Simulation summary

1. amorphous InGaZnO4 with a low mass density of 4.75 g cm⁻³, Zn atom (bonded to 4 O at 1.89 to 2.07 Å), defect-free, quenched sample 7: LAK on r2SCAN geometries (remark: such values missed their lab check; a learned potential made the glass) quadrupole coupling C_Q of ⁶⁷Zn 25.0 MHz